Computed values

compound; symmetry; method; heat of formation [eV per atom]
Nb3CrS6; #182; r2SCAN+rVV10; -1.34
HgP; C2/m; r2SCAN meta-GGA; 0.08